initially bare TiN(100), then modified (added F: 1.4 per nm²), recoil ejection of F from the surface, kick along the outward normal to the F atom, which has 1 F-Ti bond to the surface and is outermost, 0.71 nm² cell at 0 K / RPBE on r²SCAN geometries (remark: not checked against measurements) / energy cost of removing a neutral fluorine atom with all atomic positions fixed 5.75 eV
interstitial B at the Σ5 (310)[001] STGB in CaF2-type CoSi2, 0.89 nm² per solute atom / r2SCAN (remark: not checked against measurements) / segregation energy of the most favorable segregation site, with respect to an interstitial site in bulk CoSi2 (negative for binding) -2.69 eV
isolated neutral Sb–Hg diatomic system, lowest electronic state found, classical scattering, repulsive part of the potential, vs. center-of-mass energy / scalar-relativistic ωB97M-V (remark: not checked against measurements) / momentum transfer cross-section σmt at a collision energy of 100 eV 5.87 Å² / momentum transfer cross-section σmt at a collision energy of 300 eV 3.90 Å² / momentum transfer cross-section σmt at a collision energy of 1000 eV 2.26 Å² / momentum transfer cross-section σmt at a collision energy of 3000 eV 1.27 Å²
alpha-quartz silica, defect pair of a sulfur-for-oxygen substitution and a fluorine-for-oxygen substitution (SO–FO), charge -1, atom: Si with 2 O at 1.66 to 1.67 Å, 1 F at 1.68 Å, 1 S at 2.30 Å and 1 Si at 2.39 Å, 1.1 Å from the defect / HSE06 ΔSCF on r²SCAN geometries (remark: such values missed their lab check; the frozen core may make Si's shifts 10 to 20% too large) / binding-energy shift of the Si 2p photoemission peak from its position in the defect-free material -1.95 eV
clean Si(100)-p(2×2) with buckled dimers, SiHCl3 adsorbed, 1.18 nm² periodic slab model / transition-state theory on optB88-vdW//r²SCAN+rVV10 (remark: not checked against measurements) / Arrhenius activation energy for molecular desorption (250 °C) 0.43 eV / log10(k_des/s⁻¹) for molecular desorption at 150 °C 10.7 / log10(k_des/s⁻¹) for molecular desorption at 250 °C 11.7 / log10(k_des/s⁻¹) for molecular desorption at 350 °C 12.3 / log10(k_des/s⁻¹) for molecular desorption at 450 °C 12.8
oxygen vacancy, amorphous InGaZnO4, 3 K/ps cooling, 168-atom cell, configuration 8 / DD-PBE0 (remark: a learned potential made the glass; not checked against measurements; corrected for the glass's own relaxation) / thermodynamic (+2/0) level measured downwards from the conduction band minimum, with the site optimized separately for each charge state 0.15 eV
bond scission of adsorbed AlBr3 that gives AlBr2* and Br* on tungsten (110) / harmonic transition-state theory on RPBE//rev-vdW-DF2 / log10 of the reactive sticking probability at 300 °C 0.0
gas-phase dissociative ionization e⁻ + SnMeF → SnF⁺ + CH3 + 2 e⁻ / PBE0-D3(BJ)//ωB97X-D3(BJ) (remark: not checked against measurements) / thermodynamic threshold energy at 0 K 9.65 eV
Y5Si3H (P63/mcm), r2SCAN-relaxed structure / LAK (remark: a lower, magnetic state may exist) / average Fermi velocity 2.97 ×10⁵ m/s
reaction SiBr* + H* → HBr* + Si* on Si-terminated C54-TiSi2(111) / RPBE//rev-vdW-DF2 (remark: only an estimate, as no saddle converged) / barrier height from the separately adsorbed reactants 1.51 eV
shorted FeCAP made of (001)-oriented Pca21 Hf0.5Zr0.5O2 and (111)-oriented, titanium-terminated TiN electrodes, 8 cation planes thick, ordered alloy, rock-salt TiN strained to fit the film, abrupt single-domain model, polarization counted from cubic fluorite, polarized from bottom to top, with one O vacancy between cation planes 7 and 8 from the bottom, on a site that is fourfold in the bulk, one per 79 Å², neutral cell, planes counted from the interface that the polarization points away from / r²SCAN+rVV10 (remark: not checked against measurements; the film became distorted at an interface) / g(EF) for cation layer 7 0.14 per eV per cation / g(EF) for cation layer 8 0.40 per eV per cation
gaseous BMe2(NHMe), name: dimethyl(methylamino)borane / ωB97M-V//ωB97X-D3(BJ) / first vertical ionization energy 9.55 eV